Calculated properties

At the r²SCAN level, L12 Pt₃In shows a mean Bader basin volume (Pt) of 17.3 Å³ and a mean Bader basin volume (In) of 12.7 Å³.